Compound & System & Functional & Remark & Al-N bond length (min) [angstrom] & max. Al-N bond distance [angstrom] & d(Al–F_ads) [angstrom] \\
\hline
clean AlN(10-10) & surface Al atom (bonded to 3 N, and to F of the adsorbate; 0.1 Å above the adsorbate-free surface's top heavy atom; one of 3 alike) beside reacted hexafluorobutadiene (split into 3 × F (on Al) and C4F3 (on Al and N)), 1.08 nm⁻² coverage & r2SCAN+rVV10 & other products may be lower & 1.87 & 1.94 & 1.67 \\